Computed values

According to r2SCAN+rVV10, the ligand transfer F* + Hhfac → hfac* + HF, which hands hfac to a top Mg atom (originally bonded to 5 F) on MgF2(110) (1.58 nm² cell) (remark: the product has a lower form) has a difference in zero-point vibrational energy between the separated products and the separated reactants of -0.11 eV.
At the HSE06 ΔSCF on r2SCAN+rVV10 geometries level, an F atom (bonded to B; F-B 1.37 Å; one of 2 alike) of intact adsorbed BF3 on (101) face of alpha-cristobalite SiO$_{2}$ carrying 4.9 hydroxyls per square nanometre as single silanols (surface coverage 0.61 nm⁻²) (remark: its lab check passed, but had no case like this) shows a binding energy E$_{b}$ of the fluorine 1s level with respect to the vacuum level of the surface without adsorbates (calibrated to one measured line) of 692.29 eV.
According to r2SCAN+rVV10, an m-Hf$_{0.5}$Zr$_{0.5}$O$_{2}$ (100) slab in vacuum (P21/c, 6 cation layers) (Hf and Zr alternating plane by plane, 1 surface O swapped for 2 F apiece on each side of a cell of area 27 Å²) (remark: not checked against measurements; the k-mesh can miss a band edge) has a χ (from bulk CBM, face with higher E$_{vac}$) of 4.83 eV and an electron affinity E$_{vac}$ − E$_{C}$ (bulk E$_{C}$, lower of the two faces' vacuum levels) of 4.72 eV.
According to PBEsol (partly with r2SCAN force constants) + T-matrix and Boltzmann transport, iron at the carbon position ($\mathrm{Fe_{C}}$) in 4H-silicon carbide (space group P6$_{3}$mc, #186) (4H, Fe_C(k), q = +2, 2 unpaired spins, relaxed off-center, no phonon–carrier scattering, n$_{def}$ = 1×10²⁰ cm⁻³) (remark: the same calculation in r2SCAN missed its lab check on dopants that give free carriers; leaves out scattering by the defect's spin or reorientation; from a small supercell, whose images affect the defect strongly; rough, as it relaxed to another structure than r2SCAN's; that move may be an artifact of one k-point; sensitive to a small gap between the defect's levels) has a mean phonon-defect scattering rate at 2 THz (mass perturbation only) of 0.22 ns⁻¹, a mean phonon-defect scattering rate at 3 THz (mass perturbation only) of 1.4 ns⁻¹, a mean phonon-defect scattering rate at 4 THz (mass perturbation only) of 5.9 ns⁻¹, a mean phonon-defect scattering rate at 6 THz (mass perturbation only) of 82 ns⁻¹, a mean phonon-defect scattering rate at 8 THz (mass perturbation only) of 93 ns⁻¹ and a mean phonon-defect scattering rate at 12 THz (mass perturbation only) of 47 ns⁻¹.